First-principles data

Ce-doped orthorhombic Pbcn Hf$_{0.5}$Zr$_{0.5}$O$_{2}$ with 6.25% of cation sites doped, clamped to the polar phase's (111) plane at +3% biaxial strain, in its own lowest orientation, one quasi-random Hf15Zr15Ce2O64 cell | r2SCAN+rVV10 | ECN(O) 2.9 | mean bond distance of O to its bonded neighbours 2.107 angstrom
P21/c Hf$_{0.5}$Zr$_{0.5}$O$_{2}$ with 6.25% of the cations replaced by Sc, charge-balanced by O vacancies at 1.56% site concentration, clamped to the polar phase's (001) plane at -1% biaxial strain, in its own lowest orientation, one quasi-random Hf15Zr15Sc2O63 cell | r2SCAN+rVV10 | ECN(O) 3.4 | mean bond distance of O to its bonded neighbours 2.121 angstrom
antipolar orthorhombic Pbca Hf$_{0.5}$Zr$_{0.5}$O$_{2}$ with an aluminum cation fraction of 6.25% and a compensating oxygen-vacancy concentration of 1.56% of O sites, clamped to the polar phase's (111) plane at -2% biaxial strain, in its own lowest orientation, one quasi-random Hf15Zr15Al2O63 cell | r2SCAN+rVV10 | ECN(O) 3.4 | mean bond distance of O to its bonded neighbours 2.108 angstrom